PET-OMAD-S (machine-learned potential) predicts that an In2GeSTe2(11-20) slab [P3m1] (4.1 Å film) has a γ_surf of 0.20 J m⁻².